Calculated properties

| Formula | Case | Method | Remark | ΔE<sub>B</sub>(Zn 1s, initial state) with respect to the pristine-film Zn average [eV] | Zn 1s binding energy shift without final-state effects, relative to the same atom in the absence of the defect [eV] |
|---|---|---|---|---|---|
| amorphous InGaZnO4 of low density (5.53 g/cm³) | Zn atom (bonded to 4 O; 3.66 Å from the defect) at an O vacancy holding one H (charge +1; as H on metal; the missing O was bonded to 2 In and 1 Zn; nearest metals In at 1.9 Å, In at 2.0 Å, In at 3.2 Å, Zn at 3.4 Å and In at 3.4 Å) | DFT (r2SCAN) | not checked against measurements; a learned potential made the glass; includes a lasting rearrangement of the glass; without the cell's charged background, about 0.2 eV higher per unit of positive charge; with the core hole its sign may differ | -0.07 | -0.20 |